Calculated properties

crystal & system & method & remark & (-1/+1) transition level below the conduction band [eV] \\
\hline
N_O in low-density a-InGaZnO4 (4.75 g/cm³) & averaged over sites & DFT-r2SCAN & a learned potential made the glass; not checked against measurements, and a related check on crystals missed; the RPA puts such levels lower in energy & 0.79 \\